Within r2SCAN+rVV10, tricarbonyl(cycloheptatriene)molybdenum adsorbed on a full inhibitor layer of (dimethylamino)trimethylsilane (bound by SiMe3(NMe2) → SiC5H14N* + ½ H2; 2.0 per nm²), less one molecule per cell, on clean (110) facet of Mo (1.54 nm² cell) (remark: not checked against measurements; the adsorbed molecule has taken so much charge that it has all but reacted) is found to have a molecular adsorption energy (negative if bound) of -5.81 eV.